Calculated properties

Compound & System & Theory & Remark & Isotropic hyperfine constant a of yttrium-89 [MHz] & Y-89 axial HFCC b (A∥ = a$_{iso}$ + 2b) [MHz] \\
\hline
C-type yttrium(III) oxide & Hf substitutional on Y paired with a Hf substitutional on Y, charge -1, spin 1/2, on the Y site with 6 O at a mean 2.28 Å and the Y site with 6 O at a mean 2.28 Å, about C1 symmetry, nucleus: Y with 6 O at 2.22 to 2.40 Å, 3.8 Å from the atom with the most spin & r2SCAN on HSE06 geometries & hardly checked against measurements for such a metal; the orbital term is left out, and may be large; the isotropic part lacks core polarization & -23.6 & -3.22 \\